La3As2Sb (P-3m1) was studied in HSEsol, where its bulk modulus equals 68 GPa. Within GGA-PBEsol, MgPb3Sn2S6 (P3m1, No. 156) is found to have a bulk modulus of 63 GPa. Within MACE-MPA-0 (machine-learned potential), MoVRuC (P-3m1, No. 164) is found to have a bulk modulus of 199 GPa. Mn2SnSe4 (P2/m) was studied in GGA-PBEsol (remark: doubtful: it relaxed to a cell whose proportions differ from the given one's by over 8%), where its bulk modulus equals 49 GPa. Within HSE, ZrRh2Cu (P4/mmm, No. 123) is found to have a bulk modulus of 197 GPa. InAl6P6As (R3m) was studied in GGA-PBEsol, where its bulk modulus equals 81 GPa. Within PET-MAD-S 1.6 (machine-learned potential), Cu2SiSe2Te (Imm2, No. 44) is found to have a bulk modulus of 64 GPa. LaIn2Al (P4/mmm) was studied in vdW-DF2, where its bulk modulus equals 39 GPa.